| Crystal | Symmetry | System | Method | Result |
|---|---|---|---|---|
| KCuTi₂Se₄ | R-3m | - | r2SCAN+rVV10 | volume 20.5 Å³ per atom |
| Rb₂KFeF₅ | Fmmm | - | r2SCAN+U | net magnetic moment μ 0.00 Bohr magnetons per atom |
| LuS₂ | P2₁/c | - | PBE | ρ_calc 6.87 g/cc; energy relative to the most stable decomposition products 81 meV per atom; crystal binding energy relative to isolated atoms 5.04 eV/atom |
| MgVO3 | Cc | - | r2SCAN+U | ΔHf -2.69 eV/atom |
| t-LiFeO₂ | Pna2₁ | - | HSE06 | volume 11.0 Å³ per atom |
| UCoC₂ | P4/nmm | - | r2SCAN | ρ_calc 12.07 g/cc; energy relative to the most stable decomposition products 29 meV per atom; crystal binding energy relative to isolated atoms 6.52 eV/atom; electronic density of states at the Fermi level N(EF) 0.58 per eV per atom |
| Re₄Os₃Ir₃Al₁₀ | P4mm | - | r2SCAN | ρ_calc 13.05 g/cc; crystal binding energy relative to isolated atoms 6.22 eV/atom; electronic density of states at the Fermi level N(EF) 0.26 per eV per atom |
| Cs4CaCr3I12 | Im-3 | transition: Curie | PBE force theorem, Monte Carlo | TC (magnetic force theorem) 263 K |